Calculated properties

DFT (r2SCAN) predicts that monoclinic BBaBiO₄ (space group C2/m) has a r2SCAN Eg w/o SOC of 3.44 eV.
r2SCAN+rVV10 predicts that monoclinic Br₆CaI₂Sr₃ (space group C2/m) has a 5p orbital population per I atom (occupied states) of 5.7, a normalized first moment of the occupied I 5p projected density of states about the VBM of -0.75 eV, a 4p orbital population per Br atom (occupied states) of 5.8 and a normalized first moment of the occupied Br 4p projected density of states about the VBM of -1.43 eV.
DFT (r2SCAN) gives orthorhombic HNa₂P (space group Cmcm) a convex hull distance ΔE_hull of 0.0 meV/atom, a cohesive energy (E_coh) of 2.41 eV/atom and a density of 1.61 g/cm³.
DFT (r2SCAN) gives YCuSc4S8 (space group R3m) a mean atomic volume of 22 Å³/atom.
DFT (r2SCAN) predicts that LaYAuSi3 (space group Fmmm) has an ε2 at 3 eV excluding the intraband (Drude) term of 15 and an ε2 at 5 eV excluding the intraband (Drude) term of 7.8.
DFT (r2SCAN) gives NiCuIn4 (space group I4/mcm) a principal EFG component Vzz at the Cu site of -1.24 ×10²¹ V/m², a Cu quadrupolar asymmetry parameter ηQ of 0.00, a Cu quadrupolar coupling constant CQ (absolute value) of 6.59 MHz, a highest ν_NQR(Cu) of 3.30 MHz, a principal EFG component Vzz at the In site of 14.0 ×10²¹ V/m² and an In quadrupolar asymmetry parameter ηQ of 0.61.
DFT (r2SCAN) gives tetragonal intermetallic Y₂Cu₂Al (space group P4/mbm) a ΔEf of -0.3 eV/atom.
r2SCAN+rVV10 predicts that triclinic intermetallic Ba₂Sn₃Bi₄ (space group P1̄) has a ΔEf of -0.5 eV/atom.
DFT (r2SCAN) gives tetragonal intermetallic MnCoNi₂ (space group I4/mmm) a saturation magnetisation μ_0M_s of 1.75 T and a spin polarization ratio at the Fermi level of -52 %.
r2SCAN+U predicts that trigonal yttrium manganese chromium oxide (YMnCrO₆) (space group P3̄1c) has a mean atomic volume of 11 Å³/atom.
DFT (r2SCAN) gives HfNiRhSn (space group F-43m) a mean net atomic charge of Hf from Bader analysis of 1.65 e, a mean net atomic charge of Ni from Bader analysis of -0.52 e, a mean net atomic charge of Rh from Bader analysis of -1.25 e and a mean net atomic charge of Sn from Bader analysis of 0.13 e.
r2SCAN+rVV10 predicts that Rb2AgCl7 (space group C2/m) has a NN Cl–Cl separation of 2.29 angstrom, a nearest-neighbour bond length d(Ag–Cl) of 2.32 angstrom and a nearest-neighbour bond length d(Rb–Cl) of 3.34 angstrom.